Relaxed structures from a DFT study of AlCl3 adsorbed on Al-terminated γ-TiAl(110) precovered with 17.5 F per nm²

They can include metastable forms and reference structures, such as a clean host or a free molecule. Learned potentials proposed many of the starting structures, and made any amorphous part.

A slab (Al49Cl3F24Ti36), relaxed in rev-vdW-DF2 with the first 48 atoms held:
112
Lattice="12.1905 0 0 -4.0635 11.2331 0 0 0 27.5" pbc="T T F"
Al 0 1.404 6
Al 4.064 1.404 6
Al 8.127 1.404 6
Al 0 4.212 6
Al 4.064 4.212 6
Al 8.127 4.212 6
Al 0 7.021 6
Al 4.064 7.021 6
Al 8.127 7.021 6
Al 0 9.829 6
Al 4.064 9.829 6
Al 8.127 9.829 6
Ti 2.032 0 7.404
Ti 6.095 0 7.404
Ti 10.159 0 7.404
Ti 2.032 2.808 7.404
Ti 6.095 2.808 7.404
Ti 10.159 2.808 7.404
Ti -2.032 5.617 7.404
Ti 2.032 5.617 7.404
Ti 6.095 5.617 7.404
Ti -2.032 8.425 7.404
Ti 2.032 8.425 7.404
Ti 6.095 8.425 7.404
Al 0 1.404 8.808
Al 4.064 1.404 8.808
Al 8.127 1.404 8.808
Al 0 4.212 8.808
Al 4.064 4.212 8.808
Al 8.127 4.212 8.808
Al 0 7.021 8.808
Al 4.064 7.021 8.808
Al 8.127 7.021 8.808
Al 0 9.829 8.808
Al 4.064 9.829 8.808
Al 8.127 9.829 8.808
Ti 2.032 0 10.212
Ti 6.095 0 10.212
Ti 10.159 0 10.212
Ti 2.032 2.808 10.212
Ti 6.095 2.808 10.212
Ti 10.159 2.808 10.212
Ti -2.032 5.617 10.212
Ti 2.032 5.617 10.212
Ti 6.095 5.617 10.212
Ti -2.032 8.425 10.212
Ti 2.032 8.425 10.212
Ti 6.095 8.425 10.212
Al 0.006 1.408 11.649
Al 4.075 1.404 11.581
Al 8.118 1.375 11.643
Al 4.097 4.221 11.596
Al 8.086 4.226 11.588
Al -0.03 6.982 11.637
Al 4.121 7.041 11.623
Al 8.125 7.034 11.602
Al -0.039 9.831 11.626
Al 8.141 9.851 11.567
Al -0.003 4.203 11.691
Al 4.08 9.808 11.686
Ti 9.996 2.864 12.927
Ti 2.15 5.619 12.905
Ti 10.033 5.616 12.944
Ti -2.11 8.471 12.922
Ti 2.046 0.007 12.956
Ti 6.01 0.04 13
Ti 2.161 2.783 12.951
Ti 6.094 2.843 12.983
Ti 1.864 8.388 12.973
Ti 6.198 8.411 12.999
Ti 6.141 11.175 12.955
Ti 6.131 5.631 13.103
Al -0.026 1.615 14.427
Al 0.154 4.347 14.417
Al 3.814 9.876 14.404
F 10.355 1.403 14.545
F 2.717 6.904 14.487
F 2.632 1.389 14.57
F 1.999 4.244 14.588
F 9.594 4.21 14.577
F -1.829 7.076 14.56
Al 0.004 7.223 14.642
F 6.978 9.879 14.642
F -2.521 9.848 14.657
Al 0.638 9.793 14.846
Al 4.495 1.305 15.068
Al 7.263 1.252 15.121
Al 7.751 4.141 15.106
Al 4.525 6.996 15.081
Al 4.982 4.221 15.248
Al 7.262 6.836 15.261
F -0.086 3.032 15.644
F 0.092 5.71 15.663
F 3.972 8.607 15.746
F 4.274 11.138 15.723
F 0.273 0.492 15.799
F 8.257 2.561 15.899
F 8.309 8.138 15.94
Al 8.31 9.926 15.891
F 4.042 2.841 15.973
F -0.04 8.444 16.014
F -0.123 11.018 15.987
F 4.028 5.523 16.097
F 8.259 5.594 16.138
F 5.98 1.218 16.368
F 6.315 4.085 16.434
F 5.932 7.167 16.417
F 7.015 10.036 17.201
Cl -2.457 9.961 17.778
Al 7.747 10.082 18.843
Cl 11.497 0.734 19.683
Cl 7.305 8.316 19.863

A slab (Al49Cl3F24Ti36), relaxed in rev-vdW-DF2 with the first 48 atoms held:
112
Lattice="12.1905 0 0 -4.0635 11.2331 0 0 0 27.5" pbc="T T F"
Al 0 1.404 6
Al 4.064 1.404 6
Al 8.127 1.404 6
Al 0 4.212 6
Al 4.064 4.212 6
Al 8.127 4.212 6
Al 0 7.021 6
Al 4.064 7.021 6
Al 8.127 7.021 6
Al 0 9.829 6
Al 4.064 9.829 6
Al 8.127 9.829 6
Ti 2.032 0 7.404
Ti 6.095 0 7.404
Ti 10.159 0 7.404
Ti 2.032 2.808 7.404
Ti 6.095 2.808 7.404
Ti 10.159 2.808 7.404
Ti -2.032 5.617 7.404
Ti 2.032 5.617 7.404
Ti 6.095 5.617 7.404
Ti -2.032 8.425 7.404
Ti 2.032 8.425 7.404
Ti 6.095 8.425 7.404
Al 0 1.404 8.808
Al 4.064 1.404 8.808
Al 8.127 1.404 8.808
Al 0 4.212 8.808
Al 4.064 4.212 8.808
Al 8.127 4.212 8.808
Al 0 7.021 8.808
Al 4.064 7.021 8.808
Al 8.127 7.021 8.808
Al 0 9.829 8.808
Al 4.064 9.829 8.808
Al 8.127 9.829 8.808
Ti 2.032 0 10.212
Ti 6.095 0 10.212
Ti 10.159 0 10.212
Ti 2.032 2.808 10.212
Ti 6.095 2.808 10.212
Ti 10.159 2.808 10.212
Ti -2.032 5.617 10.212
Ti 2.032 5.617 10.212
Ti 6.095 5.617 10.212
Ti -2.032 8.425 10.212
Ti 2.032 8.425 10.212
Ti 6.095 8.425 10.212
Al 0.006 1.407 11.583
Al 4.048 1.355 11.631
Al 8.163 1.408 11.625
Al 4.053 4.212 11.601
Al 4.086 7.044 11.592
Al 8.106 6.998 11.622
Al 4.083 9.84 11.635
Al 8.096 9.824 11.575
Al 8.114 4.185 11.691
Al 0.02 4.257 11.651
Al 0.014 7.052 11.673
Al -0.006 9.825 11.689
Ti 2.027 2.813 12.864
Ti 10.25 2.777 12.923
Ti 2.12 5.687 12.929
Ti 10.108 5.653 12.922
Ti -2.153 8.462 12.892
Ti -2.148 11.212 12.885
Ti 6.136 0 12.961
Ti 6.075 5.589 13.038
Ti 6.112 8.416 12.979
Ti 2.08 8.457 12.964
Ti 5.859 2.778 13.072
Ti 6.166 11.226 13.07
F 6.923 1.326 14.498
F 2.242 1.353 14.523
Al 0.081 4.207 14.548
F -2.459 9.84 14.508
F 1.941 4.208 14.55
F 10.414 4.299 14.573
F 2.697 7.002 14.565
F -1.806 7.103 14.562
Al 0.023 7.222 14.565
Al 4.055 1.494 14.671
F 2.065 9.9 14.653
Al 7.858 9.874 15.035
Al 8.722 1.3 15.052
Al 7.385 4.309 15.055
Al 4.53 6.918 15.091
Al 7.302 7.02 15.116
Al 11.457 1.365 15.155
Al 4.752 3.998 15.27
Al 5.093 9.836 15.25
F 0.14 5.696 15.609
F 8.356 2.965 15.7
F 0.099 11.179 15.687
F 0.093 2.887 15.792
Al 0.645 9.447 15.755
F 8.277 5.649 15.902
F 8.34 8.298 15.876
F 0.287 0.134 16.018
F 3.95 5.426 16.033
F 4.095 8.491 15.953
F 3.831 2.656 16.13
F 4.123 11.128 16.117
F 10.151 1.478 16.369
F 6.164 4.017 16.432
F 5.998 6.948 16.365
F 6.447 9.803 16.413
F 1.706 9.534 17.219
Cl -1.043 9.09 17.664
Al 0.903 8.851 18.705
Cl 1.505 6.839 18.755
Cl 1.185 10.136 20.32

A slab (Al49Cl3F24Ti36), relaxed in rev-vdW-DF2 with the first 48 atoms held:
112
Lattice="12.1905 0 0 -4.0635 11.2331 0 0 0 27.5" pbc="T T F"
Al 0 1.404 6
Al 4.064 1.404 6
Al 8.127 1.404 6
Al 0 4.212 6
Al 4.064 4.212 6
Al 8.127 4.212 6
Al 0 7.021 6
Al 4.064 7.021 6
Al 8.127 7.021 6
Al 0 9.829 6
Al 4.064 9.829 6
Al 8.127 9.829 6
Ti 2.032 0 7.404
Ti 6.095 0 7.404
Ti 10.159 0 7.404
Ti 2.032 2.808 7.404
Ti 6.095 2.808 7.404
Ti 10.159 2.808 7.404
Ti -2.032 5.617 7.404
Ti 2.032 5.617 7.404
Ti 6.095 5.617 7.404
Ti -2.032 8.425 7.404
Ti 2.032 8.425 7.404
Ti 6.095 8.425 7.404
Al 0 1.404 8.808
Al 4.064 1.404 8.808
Al 8.127 1.404 8.808
Al 0 4.212 8.808
Al 4.064 4.212 8.808
Al 8.127 4.212 8.808
Al 0 7.021 8.808
Al 4.064 7.021 8.808
Al 8.127 7.021 8.808
Al 0 9.829 8.808
Al 4.064 9.829 8.808
Al 8.127 9.829 8.808
Ti 2.032 0 10.212
Ti 6.095 0 10.212
Ti 10.159 0 10.212
Ti 2.032 2.808 10.212
Ti 6.095 2.808 10.212
Ti 10.159 2.808 10.212
Ti -2.032 5.617 10.212
Ti 2.032 5.617 10.212
Ti 6.095 5.617 10.212
Ti -2.032 8.425 10.212
Ti 2.032 8.425 10.212
Ti 6.095 8.425 10.212
Al 0.046 1.357 11.565
Al 4.034 1.424 11.567
Al 8.13 1.42 11.626
Al -0.012 4.202 11.593
Al 4.045 4.247 11.62
Al -0.045 7.008 11.594
Al 8.135 6.984 11.604
Al -0.051 9.842 11.562
Al 8.172 9.763 11.602
Al 8.105 4.191 11.72
Al 4.068 7.047 11.702
Al 4.077 9.838 11.713
Ti 10.37 2.684 12.941
Ti 1.964 2.813 12.999
Ti 1.901 5.608 12.974
Ti 10.164 5.579 12.953
Ti -1.967 8.39 13.036
Ti 1.797 8.504 13.014
Ti -2.088 11.193 13.013
Ti 5.905 0.02 13.086
Ti 5.932 2.754 13.065
Ti 6.072 5.624 13.053
Ti 6.276 8.362 13.132
Ti 6.338 11.168 13.09
Al 8.175 1.093 14.181
Al 3.744 7.05 14.37
Al 4.083 9.731 14.399
Al 8.182 3.833 14.512
F 3.394 0.222 14.587
F 11.004 1.466 14.596
F 3.468 2.861 14.649
F 9.998 4.088 14.575
F 9.566 6.826 14.591
F 7.024 9.815 14.58
F 5.569 4.21 14.75
F 6.98 6.971 14.694
F 1.31 9.959 14.678
F 5.47 1.458 14.802
Al 0.453 7.086 14.888
Al 0.61 1.512 15.218
Al -3.342 9.949 15.214
Al 0.971 4.37 15.263
Al -0.325 9.791 15.497
F 8.223 2.335 15.579
Al 4.01 4.398 15.71
F 7.874 4.972 15.83
Al 3.943 1.458 15.863
F -0.034 5.705 15.989
F 0.118 3.026 16.141
Al 8.27 6.755 16.081
F 8.39 8.533 16.138
F 0.111 0.102 16.252
F 0.261 8.282 16.291
F 2.24 1.529 16.384
F -1.832 9.929 16.401
F 2.351 4.39 16.455
Cl 4.512 9.804 16.641
F 0.344 11.171 16.676
F 4.496 2.871 16.762
Al 4.52 7.259 16.918
F 4.705 5.365 16.992
F 9.471 6.423 17.197
Cl 6.595 7.23 17.774
Cl 2.898 7.359 18.294

A slab (Al49Cl3F24Ti36), relaxed in rev-vdW-DF2 with the first 48 atoms held:
112
Lattice="12.1905 0 0 -4.0635 11.2331 0 0 0 27.5" pbc="T T F"
Al 0 1.404 6
Al 4.064 1.404 6
Al 8.127 1.404 6
Al 0 4.212 6
Al 4.064 4.212 6
Al 8.127 4.212 6
Al 0 7.021 6
Al 4.064 7.021 6
Al 8.127 7.021 6
Al 0 9.829 6
Al 4.064 9.829 6
Al 8.127 9.829 6
Ti 2.032 0 7.404
Ti 6.095 0 7.404
Ti 10.159 0 7.404
Ti 2.032 2.808 7.404
Ti 6.095 2.808 7.404
Ti 10.159 2.808 7.404
Ti -2.032 5.617 7.404
Ti 2.032 5.617 7.404
Ti 6.095 5.617 7.404
Ti -2.032 8.425 7.404
Ti 2.032 8.425 7.404
Ti 6.095 8.425 7.404
Al 0 1.404 8.808
Al 4.064 1.404 8.808
Al 8.127 1.404 8.808
Al 0 4.212 8.808
Al 4.064 4.212 8.808
Al 8.127 4.212 8.808
Al 0 7.021 8.808
Al 4.064 7.021 8.808
Al 8.127 7.021 8.808
Al 0 9.829 8.808
Al 4.064 9.829 8.808
Al 8.127 9.829 8.808
Ti 2.032 0 10.212
Ti 6.095 0 10.212
Ti 10.159 0 10.212
Ti 2.032 2.808 10.212
Ti 6.095 2.808 10.212
Ti 10.159 2.808 10.212
Ti -2.032 5.617 10.212
Ti 2.032 5.617 10.212
Ti 6.095 5.617 10.212
Ti -2.032 8.425 10.212
Ti 2.032 8.425 10.212
Ti 6.095 8.425 10.212
Al 0.007 1.409 11.649
Al 4.075 1.405 11.581
Al 8.118 1.376 11.643
Al 4.097 4.221 11.596
Al 8.086 4.226 11.588
Al -0.03 6.982 11.637
Al 4.121 7.042 11.623
Al 8.125 7.035 11.601
Al -0.04 9.831 11.626
Al 8.141 9.852 11.567
Al -0.003 4.204 11.691
Al 4.08 9.809 11.687
Ti 9.995 2.865 12.927
Ti 2.15 5.621 12.905
Ti 10.033 5.616 12.945
Ti -2.11 8.472 12.922
Ti 2.047 0.008 12.956
Ti 6.009 0.042 13
Ti 2.161 2.784 12.952
Ti 6.095 2.844 12.985
Ti 1.864 8.39 12.974
Ti 6.198 8.411 12.999
Ti 6.142 11.176 12.954
Ti 6.131 5.632 13.102
Al -0.025 1.618 14.426
Al 0.155 4.349 14.418
Al 3.814 9.878 14.405
F 10.355 1.405 14.544
F 2.718 6.906 14.487
F 2.633 1.39 14.57
F 1.999 4.246 14.588
F 9.595 4.212 14.577
F -1.829 7.077 14.561
Al 0.003 7.224 14.641
F 6.976 9.882 14.64
F -2.522 9.849 14.657
Al 0.638 9.794 14.846
Al 4.496 1.306 15.07
Al 7.264 1.257 15.12
Al 7.751 4.141 15.105
Al 4.525 6.998 15.081
Al 4.981 4.22 15.248
Al 7.262 6.839 15.261
F -0.088 3.034 15.643
F 0.093 5.713 15.664
F 3.974 8.61 15.747
F 4.274 11.142 15.722
F 0.275 0.495 15.797
F 8.258 2.563 15.903
F 8.306 8.141 15.942
Al 8.308 9.929 15.89
F 4.041 2.842 15.976
F -0.04 8.447 16.013
F -0.122 11.02 15.988
F 4.028 5.524 16.095
F 8.259 5.596 16.136
F 5.981 1.22 16.367
F 6.315 4.089 16.434
F 5.932 7.166 16.418
F 7.01 10.045 17.196
Cl -2.464 9.958 17.782
Al 7.738 10.113 18.838
Cl 11.501 0.786 19.639
Cl 7.278 8.373 19.893

A slab (Al49Cl3F24Ti36), relaxed in rev-vdW-DF2 with the first 48 atoms held:
112
Lattice="12.1905 0 0 -4.0635 11.2331 0 0 0 27.5" pbc="T T F"
Al 0 1.404 6
Al 4.064 1.404 6
Al 8.127 1.404 6
Al 0 4.212 6
Al 4.064 4.212 6
Al 8.127 4.212 6
Al 0 7.021 6
Al 4.064 7.021 6
Al 8.127 7.021 6
Al 0 9.829 6
Al 4.064 9.829 6
Al 8.127 9.829 6
Ti 2.032 0 7.404
Ti 6.095 0 7.404
Ti 10.159 0 7.404
Ti 2.032 2.808 7.404
Ti 6.095 2.808 7.404
Ti 10.159 2.808 7.404
Ti -2.032 5.617 7.404
Ti 2.032 5.617 7.404
Ti 6.095 5.617 7.404
Ti -2.032 8.425 7.404
Ti 2.032 8.425 7.404
Ti 6.095 8.425 7.404
Al 0 1.404 8.808
Al 4.064 1.404 8.808
Al 8.127 1.404 8.808
Al 0 4.212 8.808
Al 4.064 4.212 8.808
Al 8.127 4.212 8.808
Al 0 7.021 8.808
Al 4.064 7.021 8.808
Al 8.127 7.021 8.808
Al 0 9.829 8.808
Al 4.064 9.829 8.808
Al 8.127 9.829 8.808
Ti 2.032 0 10.212
Ti 6.095 0 10.212
Ti 10.159 0 10.212
Ti 2.032 2.808 10.212
Ti 6.095 2.808 10.212
Ti 10.159 2.808 10.212
Ti -2.032 5.617 10.212
Ti 2.032 5.617 10.212
Ti 6.095 5.617 10.212
Ti -2.032 8.425 10.212
Ti 2.032 8.425 10.212
Ti 6.095 8.425 10.212
Al 0.043 1.37 11.564
Al 4.03 1.423 11.591
Al 8.12 1.401 11.643
Al -0.003 4.222 11.58
Al 4.035 4.246 11.642
Al -0.035 7.033 11.558
Al 8.157 6.986 11.634
Al -0.035 9.825 11.589
Al 8.164 9.798 11.573
Al 8.115 4.164 11.684
Al 4.065 7.034 11.671
Al 4.068 9.823 11.717
Ti 10.339 2.693 12.917
Ti -1.979 5.604 12.888
Ti 1.901 2.86 13.034
Ti 6.153 5.586 13.031
Ti 1.905 5.655 13.011
Ti -2.007 8.431 12.951
Ti -2.077 11.215 13.011
Ti 5.945 2.724 13.102
Ti 1.81 8.449 13.117
Ti 6.283 8.369 13.08
Ti 1.801 11.2 13.145
Ti 6.293 11.183 13.059
Al 8.136 1.099 14.208
Al 3.981 7.064 14.277
Al 4.085 9.745 14.414
F 9.948 4.122 14.541
F 1.029 7.07 14.526
F 7 9.789 14.527
F 3.353 0.22 14.635
F 10.944 1.475 14.57
Al 8.134 3.907 14.562
F 3.423 2.852 14.659
F 5.504 4.229 14.767
F 7.013 6.945 14.771
F 1.151 9.785 14.773
F 5.428 1.441 14.87
Al 0.551 1.505 15.199
Al -0.863 6.998 15.152
Al -3.407 9.895 15.199
Al 0.885 4.299 15.296
F 8.236 2.373 15.587
Al -0.455 9.832 15.597
Al 3.907 4.442 15.661
Al 3.89 1.488 15.897
F 7.894 4.978 16.017
F -0.202 5.524 16.033
F 0.016 0.089 16.188
F 0.047 2.955 16.206
Al 7.994 6.799 16.243
F 8.206 8.578 16.271
F 2.186 1.533 16.406
F 9.736 6.648 16.395
F -0.213 8.232 16.38
F 2.266 4.426 16.472
F -1.985 10.021 16.465
Cl 4.717 9.704 16.693
F 0.259 11.178 16.739
F 4.417 2.919 16.78
Al 4.414 7.303 16.881
F 4.601 5.42 16.968
Cl 6.638 7.002 17.982
Cl 2.907 7.432 18.378

A slab (Al49Cl3F24Ti36), relaxed in rev-vdW-DF2 with the first 48 atoms held:
112
Lattice="12.1905 0 0 -4.0635 11.2331 0 0 0 27.5" pbc="T T F"
Al 0 1.404 6
Al 4.064 1.404 6
Al 8.127 1.404 6
Al 0 4.212 6
Al 4.064 4.212 6
Al 8.127 4.212 6
Al 0 7.021 6
Al 4.064 7.021 6
Al 8.127 7.021 6
Al 0 9.829 6
Al 4.064 9.829 6
Al 8.127 9.829 6
Ti 2.032 0 7.404
Ti 6.095 0 7.404
Ti 10.159 0 7.404
Ti 2.032 2.808 7.404
Ti 6.095 2.808 7.404
Ti 10.159 2.808 7.404
Ti -2.032 5.617 7.404
Ti 2.032 5.617 7.404
Ti 6.095 5.617 7.404
Ti -2.032 8.425 7.404
Ti 2.032 8.425 7.404
Ti 6.095 8.425 7.404
Al 0 1.404 8.808
Al 4.064 1.404 8.808
Al 8.127 1.404 8.808
Al 0 4.212 8.808
Al 4.064 4.212 8.808
Al 8.127 4.212 8.808
Al 0 7.021 8.808
Al 4.064 7.021 8.808
Al 8.127 7.021 8.808
Al 0 9.829 8.808
Al 4.064 9.829 8.808
Al 8.127 9.829 8.808
Ti 2.032 0 10.212
Ti 6.095 0 10.212
Ti 10.159 0 10.212
Ti 2.032 2.808 10.212
Ti 6.095 2.808 10.212
Ti 10.159 2.808 10.212
Ti -2.032 5.617 10.212
Ti 2.032 5.617 10.212
Ti 6.095 5.617 10.212
Ti -2.032 8.425 10.212
Ti 2.032 8.425 10.212
Ti 6.095 8.425 10.212
Al 0.004 1.399 11.597
Al 4.041 1.364 11.649
Al 8.178 1.439 11.626
Al 4.042 4.209 11.607
Al 8.085 4.197 11.63
Al 0.002 4.262 11.632
Al 4.093 7.018 11.572
Al 8.105 6.996 11.639
Al 8.094 9.806 11.59
Al 4.097 9.854 11.603
Al 0.011 7.045 11.685
Al 0.002 9.813 11.676
Ti 1.988 2.833 12.87
Ti -2.021 5.628 12.938
Ti 2.105 5.649 12.893
Ti 2.175 8.409 12.894
Ti -2.151 11.184 12.923
Ti 2.103 11.232 12.909
Ti 10.191 0.009 13.028
Ti 6.042 5.615 13.022
Ti -2.114 8.419 12.956
Ti 6.065 8.425 13.024
Ti 5.877 2.832 13.067
Ti 10.372 2.8 13.068
F 6.879 1.306 14.401
F 9.328 4.291 14.381
Al 0.082 9.726 14.419
F 2.193 1.421 14.519
F 1.791 4.256 14.526
F 2.5 7.009 14.51
F -2.043 7.036 14.645
F -2.633 9.824 14.58
F 1.903 9.782 14.569
Al 4.02 1.54 14.668
Al -0.033 4.209 14.83
Al 4.361 6.956 15.048
Al 8.683 1.307 15.085
Al 7.547 4.288 15.091
Al 7.721 9.899 15.105
Al 7.124 7.069 15.245
Al 4.953 9.775 15.223
Al 11.446 1.612 15.283
Al 4.802 4.032 15.27
F -0.018 8.351 15.639
F -0.047 11.15 15.58
Al -0.66 6.627 15.751
F 8.097 2.791 15.908
F 3.827 5.416 15.923
F 3.886 8.496 15.948
F 0.152 0.19 15.974
F 8.109 5.749 16.012
F 8.174 8.346 15.98
F 4.011 11.105 16.034
F 3.854 2.679 16.12
F 0.254 2.889 16.132
F 10.073 1.454 16.408
F 6.142 4.152 16.43
F 5.771 6.978 16.402
F 6.29 9.862 16.411
F -1.436 6.988 17.291
Cl 10.133 4.164 18.11
Al -2.024 6.168 18.856
Cl 8.28 7.05 19.184
Cl -0.457 6.601 20.192

A slab (Al49Cl3F24Ti36), relaxed in rev-vdW-DF2 with the first 48 atoms held:
112
Lattice="12.1905 0 0 -4.0635 11.2331 0 0 0 27.5" pbc="T T F"
Al 0 1.404 6
Al 4.064 1.404 6
Al 8.127 1.404 6
Al 0 4.212 6
Al 4.064 4.212 6
Al 8.127 4.212 6
Al 0 7.021 6
Al 4.064 7.021 6
Al 8.127 7.021 6
Al 0 9.829 6
Al 4.064 9.829 6
Al 8.127 9.829 6
Ti 2.032 0 7.404
Ti 6.095 0 7.404
Ti 10.159 0 7.404
Ti 2.032 2.808 7.404
Ti 6.095 2.808 7.404
Ti 10.159 2.808 7.404
Ti -2.032 5.617 7.404
Ti 2.032 5.617 7.404
Ti 6.095 5.617 7.404
Ti -2.032 8.425 7.404
Ti 2.032 8.425 7.404
Ti 6.095 8.425 7.404
Al 0 1.404 8.808
Al 4.064 1.404 8.808
Al 8.127 1.404 8.808
Al 0 4.212 8.808
Al 4.064 4.212 8.808
Al 8.127 4.212 8.808
Al 0 7.021 8.808
Al 4.064 7.021 8.808
Al 8.127 7.021 8.808
Al 0 9.829 8.808
Al 4.064 9.829 8.808
Al 8.127 9.829 8.808
Ti 2.032 0 10.212
Ti 6.095 0 10.212
Ti 10.159 0 10.212
Ti 2.032 2.808 10.212
Ti 6.095 2.808 10.212
Ti 10.159 2.808 10.212
Ti -2.032 5.617 10.212
Ti 2.032 5.617 10.212
Ti 6.095 5.617 10.212
Ti -2.032 8.425 10.212
Ti 2.032 8.425 10.212
Ti 6.095 8.425 10.212
Al 8.152 1.392 11.608
Al -0.021 4.206 11.623
Al 4.086 4.215 11.636
Al 8.122 4.221 11.577
Al -0.039 7.008 11.64
Al 4.092 7.002 11.646
Al 8.132 7.045 11.615
Al 4.088 9.819 11.63
Al 8.124 9.831 11.576
Al -0.034 9.851 11.639
Al -0.021 1.396 11.661
Al 4.058 1.403 11.655
Ti 2.08 2.832 12.9
Ti 6.144 2.839 12.942
Ti 10.074 2.846 12.942
Ti 2.062 5.598 12.888
Ti 2.015 8.402 12.875
Ti 6.142 0.051 12.986
Ti 10.081 5.61 12.965
Ti 6.052 8.396 13.049
Ti -2.067 8.473 12.976
Ti -2.088 11.208 12.96
Ti 6.128 11.165 12.976
Ti 6.227 5.619 13.068
Al -0.071 1.524 14.543
F 1.83 4.224 14.548
Al -0.014 4.299 14.458
F 1.846 6.956 14.533
Al 3.794 9.747 14.491
Al 0.376 9.883 14.471
F 10.264 1.377 14.582
F 1.797 1.464 14.55
F 9.571 4.177 14.603
F -1.883 7.075 14.609
Al -0.024 7.098 14.578
F -2.647 9.842 14.688
F 6.901 9.786 14.684
Al 4.736 1.28 14.986
Al 7.708 4.091 15.098
Al 4.903 4.188 15.058
Al 4.665 7.117 15.08
Al 7.375 1.12 15.153
Al 7.306 6.739 15.275
F 3.923 2.753 15.71
F -0.142 2.969 15.69
F -0.068 5.657 15.711
F 0.039 8.505 15.732
F -0.332 11.145 15.694
F 3.912 5.571 15.762
F 0.007 0.393 15.937
F 8.204 2.524 15.938
F 3.679 8.408 15.871
Al 8.214 9.839 15.944
F 4.276 10.987 15.868
F 8.303 8.049 15.966
F 8.197 5.475 16.23
F 6.136 4.037 16.346
F 5.986 1.145 16.365
F 5.935 7.098 16.442
F 6.965 9.797 17.303
Cl -2.474 9.9 17.773
Al 7.771 9.733 18.911
Cl 7.525 7.827 19.727
Cl 11.409 0.238 19.984

A slab (Al48F24Ti36), relaxed in rev-vdW-DF2 with the first 48 atoms held:
108
Lattice="12.1905 0 0 -4.0635 11.2331 0 0 0 27.5" pbc="T T F"
Al 0 1.404 6
Al 4.064 1.404 6
Al 8.127 1.404 6
Al 0 4.212 6
Al 4.064 4.212 6
Al 8.127 4.212 6
Al 0 7.021 6
Al 4.064 7.021 6
Al 8.127 7.021 6
Al 0 9.829 6
Al 4.064 9.829 6
Al 8.127 9.829 6
Ti 2.032 0 7.404
Ti 6.095 0 7.404
Ti 10.159 0 7.404
Ti 2.032 2.808 7.404
Ti 6.095 2.808 7.404
Ti 10.159 2.808 7.404
Ti -2.032 5.617 7.404
Ti 2.032 5.617 7.404
Ti 6.095 5.617 7.404
Ti -2.032 8.425 7.404
Ti 2.032 8.425 7.404
Ti 6.095 8.425 7.404
Al 0 1.404 8.808
Al 4.064 1.404 8.808
Al 8.127 1.404 8.808
Al 0 4.212 8.808
Al 4.064 4.212 8.808
Al 8.127 4.212 8.808
Al 0 7.021 8.808
Al 4.064 7.021 8.808
Al 8.127 7.021 8.808
Al 0 9.829 8.808
Al 4.064 9.829 8.808
Al 8.127 9.829 8.808
Ti 2.032 0 10.212
Ti 6.095 0 10.212
Ti 10.159 0 10.212
Ti 2.032 2.808 10.212
Ti 6.095 2.808 10.212
Ti 10.159 2.808 10.212
Ti -2.032 5.617 10.212
Ti 2.032 5.617 10.212
Ti 6.095 5.617 10.212
Ti -2.032 8.425 10.212
Ti 2.032 8.425 10.212
Ti 6.095 8.425 10.212
Al 4.059 1.404 11.643
Al 8.148 1.39 11.612
Al -0.018 4.205 11.623
Al 4.088 4.215 11.627
Al 8.118 4.221 11.579
Al -0.033 7.005 11.636
Al 4.092 7.007 11.639
Al 8.131 7.044 11.621
Al 4.084 9.821 11.632
Al 8.123 9.831 11.6
Al -0.033 9.851 11.637
Al -0.017 1.395 11.661
Ti 2.089 2.833 12.895
Ti 6.141 2.834 12.938
Ti 10.073 2.842 12.934
Ti 2.076 5.603 12.885
Ti 2.006 8.404 12.875
Ti 6.121 0.053 12.994
Ti 10.085 5.609 12.956
Ti 6.056 8.397 13.038
Ti -2.057 8.47 12.973
Ti -2.07 11.213 12.96
Ti 6.122 11.166 12.987
Ti 6.202 5.613 13.067
Al 0.007 4.305 14.445
Al -0.056 1.527 14.531
F 1.823 1.473 14.539
F 1.852 4.226 14.543
F 1.875 6.955 14.538
Al 3.791 9.759 14.478
Al 0.396 9.882 14.51
F 10.273 1.39 14.569
F 9.581 4.178 14.589
F -1.848 7.061 14.588
Al 0.006 7.104 14.576
F -2.563 9.86 14.738
F 6.847 9.78 14.818
Al 4.737 1.27 15.01
Al 7.378 1.126 15.147
Al 7.712 4.086 15.081
Al 4.907 4.199 15.07
Al 4.673 7.101 15.081
Al 7.311 6.731 15.247
F 3.933 2.756 15.711
F -0.132 2.977 15.672
F -0.044 5.657 15.7
F -0.316 11.137 15.741
F 3.927 5.574 15.81
F 8.352 8.025 15.831
F 0.05 8.495 15.752
F 0.027 0.397 15.894
F 8.215 2.527 15.927
F 3.707 8.418 15.851
Al 8.263 9.83 15.926
F 4.279 10.993 15.859
F 8.2 5.468 16.211
F 6.147 4.032 16.346
F 6.002 1.157 16.374
F 5.964 7.133 16.429
F 8.36 9.804 17.583
